{"compound": "ordered Cd₀.₅Zn₀.₅S₀.₂₅Te₀.₅Se₀.₂₅", "space_group": "No. 6", "method": "BEEF-vdW", "energy of formation [eV per atom]": -0.5}
{"compound": "RbTl2NbSe4", "space_group": "I-42m", "method": "TPSS", "calculated band gap [eV]": 2.1}